DFT results

When Cu$_{3}$Ir$_{2}$Ni (Pmmm) is calculated with r2SCAN (remark: without LO-TO splitting), the top optical phonon is 242 cm⁻¹. We ran MACE-MPA-0 (machine-learned potential) on AlAgNiTa (F-43m) (remark: without LO-TO splitting) and found that its top optical phonon is 248 cm⁻¹. When Al$_{3}$Au$_{7}$ (C2/m) is calculated with PET-OMat-S (machine-learned potential) (remark: without LO-TO splitting), the top optical phonon is 289 cm⁻¹. When Nb2Au4Cd3 (P-3m1) is calculated with PBEsol (remark: without LO-TO splitting), the top optical phonon is 162 cm⁻¹. When Sn$_{3}$Pd$_{12}$Sb (Fmm2) is calculated with PET-MAD-S 1.6 (machine-learned potential) (remark: without LO-TO splitting), the top optical phonon is 195 cm⁻¹. When ZnCd$_{2}$S$_{2}$Te (P3m1) is calculated with PET-OMat-S (machine-learned potential) (remark: without LO-TO splitting), the top optical phonon is 283 cm⁻¹. We ran rVV10 on C2H6Br5SeTa (Cmc21) (at 1 GPa) (remark: without LO-TO splitting) and found that its top optical phonon is 3098 cm⁻¹. When C$_{10}$H$_{6}$O$_{6}$ (C2/c) is calculated with rVV10 (remark: without LO-TO splitting), the top optical phonon is 3213 cm⁻¹. We ran SevenNet-0 (machine-learned potential) on SnMgH$_{6}$ (R-3) (remark: without LO-TO splitting) and found that its top optical phonon is 1536 cm⁻¹. We ran HISS on Pt$_{5}$ScAs (P4/mmm) (remark: without LO-TO splitting) and found that its top optical phonon is 278 cm⁻¹. When TlLaIn2Cl6 (R3) is calculated with PBEsol (remark: without LO-TO splitting), the top optical phonon is 244 cm⁻¹. When NiBa$_{4}$SbO$_{8}$ (Cmmm) is calculated with SevenNet-0 (machine-learned potential) (remark: without LO-TO splitting), the top optical phonon is 626 cm⁻¹. We ran PET-OMAD-S (machine-learned potential) on Hf$_{5}$P$_{4}$ (I4/m) (remark: without LO-TO splitting) and found that its top optical phonon is 379 cm⁻¹. We ran PET-OMat-S (machine-learned potential) on Co$_{3}$Ir$_{3}$W$_{2}$ (P-6m2) (remark: without LO-TO splitting) and found that its top optical phonon is 246 cm⁻¹. We ran r2SCAN on AgGdOSe (P4/nmm) (remark: without LO-TO splitting) and found that its top optical phonon is 479 cm⁻¹. We ran PBEsol on FeBeSi (I4mm) (remark: without LO-TO splitting) and found that its top optical phonon is 621 cm⁻¹. When TiWSe$_{4}$ (Cmmm) is calculated with PET-MAD-S 1.6 (machine-learned potential) (remark: without LO-TO splitting), the top optical phonon is 313 cm⁻¹. When Cu$_{5}$Ni$_{6}$Ir (Immm) is calculated with SevenNet-l3i5 (machine-learned potential) (remark: without LO-TO splitting), the top optical phonon is 265 cm⁻¹. We ran PET-OMat-S+D3(BJ) (machine-learned potential) on C2H10N2OSe3W (P21/c) (remark: doubtful: it relaxed to a cell whose proportions differ from the given one's by over 8%; without LO-TO splitting) and found that its top optical phonon is 3096 cm⁻¹. We ran EAM (force field) on Ni$_{3}$Pt$_{2}$Co$_{2}$ (R-3m) (remark: without LO-TO splitting) and found that its top optical phonon is 295 cm⁻¹. We ran MACE-MPA-0 (machine-learned potential) on Fe$_{5}$Sc (P6/mmm) (remark: without LO-TO splitting) and found that its top optical phonon is 264 cm⁻¹. When TiTa2Se4 (C2/m) is calculated with PET-OMat-S (machine-learned potential) (remark: without LO-TO splitting), the top optical phonon is 261 cm⁻¹. We ran MACE-MPA-0 (machine-learned potential) on Ir$_{6}$WTa (P-6m2) (remark: without LO-TO splitting) and found that its top optical phonon is 179 cm⁻¹. When YAgCd (C2/m) is calculated with PET-OMAD-S (machine-learned potential) (remark: without LO-TO splitting), the top optical phonon is 182 cm⁻¹. When In$_{2}$Cu$_{2}$Au$_{7}$ (C2/m) is calculated with MACE-MPA-0 (machine-learned potential) (remark: without LO-TO splitting), the top optical phonon is 188 cm⁻¹. We ran MACE-MPA-0 (machine-learned potential) on Rh4CoSi2 (R-3m) (remark: without LO-TO splitting) and found that its top optical phonon is 308 cm⁻¹. When cubic Cu$_{5}$Lu is calculated with PET-MAD-S 1.6 (machine-learned potential) (remark: without LO-TO splitting), the top optical phonon is 320 cm⁻¹. When Ni$_{3}$Co$_{3}$Ru$_{2}$Ta$_{2}$Ti$_{2}$ (P1) is calculated with MACE-MPA-0 (machine-learned potential) (remark: without LO-TO splitting), the top optical phonon is 353 cm⁻¹. When AlGa$_{6}$AsSb$_{6}$ (R3m) is calculated with PET-OMAD-S (machine-learned potential) (remark: without LO-TO splitting), the top optical phonon is 321 cm⁻¹. When Al$_{4}$SiO$_{8}$ (C2/m) is calculated with MACE-MPA-0 (machine-learned potential) (remark: without LO-TO splitting), the top optical phonon is 897 cm⁻¹. When BeHgP (P6$_{3}$/mmc) is calculated with optPBE-vdW (remark: without LO-TO splitting), the top optical phonon is 650 cm⁻¹. When Cu5RuAl6 (Cmmm) is calculated with PET-OMat-S (machine-learned potential) (remark: without LO-TO splitting), the top optical phonon is 366 cm⁻¹.